{"formula": "LiMgF3", "sg": "Pnma", "xc": "r2SCAN meta-GGA", "formation energy from the elements [eV atom⁻¹]": -3.5}
{"formula": "Cs2NaInH6", "sg": "Fm-3m", "xc": "AFQMC on cohesion (with the RPA's size correction)", "auxiliary-field QMC cohesive energy E_coh [eV atom⁻¹]": 2.12, "fraction of the cohesive energy due to electron correlation [%]": 34}
{"formula": "CaMg2Pt", "sg": "Cmcm", "xc": "r2SCAN meta-GGA", "net spin moment [Bohr magnetons per atom]": 0.0}
{"formula": "PbF3", "sg": "R-3", "xc": "r²SCAN+rVV10", "Pb-s weight at the VB edge [%]": 36}
{"formula": "MnFePt2", "sg": "I4/mmm", "xc": "r2SCAN meta-GGA", "net spin moment [Bohr magnetons per atom]": 0.1}
{"formula": "NiCrF6", "sg": "Pn-3", "xc": "HSE06 hybrid DFT", "formation energy from the elements [eV atom⁻¹]": -2.6}
{"formula": "LiGdW2B6", "sg": "Pm", "xc": "r2SCAN meta-GGA", "net spin moment [Bohr magnetons per atom]": 0.0}
{"formula": "NiMnTiO4", "sg": "Imma", "xc": "r²SCAN+U", "cell volume per atom [Å³/atom]": 11}